{"formula": "Ti diffusion along the Σ13 (31-40)[0001] symmetric tilt grain boundary in hcp Ru", "xc": "r2SCAN", "remark": "this method missed its lab check", "segregation energy from the Ru lattice interior, most stable bulk site as reference (negative = stable segregation) [eV]": -0.81}